Computed values

Crystal; Case; Theory; Remark; Bader charge of Zn (ground state) [e]; Bader charge of Zn (with the core hole, counting its charge) [e]
clean amorphous InGaZnO4; "surface Zn atom (bonded to 3 O, and to N of the adsorbate; 1.2 Å below the adsorbate-free surface's top heavy atom) beside reacted Ti(NMe2)4 (split into C6H18N3Ti (on O and Zn) and C2H6N (on Ga)), coverage = 0.86/nm2"; r2SCAN on r2SCAN+rVV10 geometries; "one small patch, and a learned potential made the glass; other products may be lower"; 1.24; 1.81